Computed values

PET-MAD-S 1.6+D3(BJ) (machine-learned potential) gives ordered HfS1.5Se0.5 [Pm] (-0.75% equibiaxial strain in (100)) (remark: without LO-TO splitting) an ω_max(Γ) of 323 cm^-1. MACE-MPA-0 (machine-learned potential) predicts that B1 C1 La4 Pd2 Zn2 [I4/mmm] (remark: without LO-TO splitting) has an ω_max(Γ) of 653 cm^-1. PET-MAD-S 1.6+D3(BJ) (machine-learned potential) predicts that Ag1 Al1 Mg2 Te4 [I-42m] (at 1.5 gigapascals) (remark: without LO-TO splitting) has an ω_max(Γ) of 320 cm^-1. r²SCAN predicts that InGa3As4 [I-42m] (remark: without LO-TO splitting) has an ω_max(Γ) of 265 cm^-1.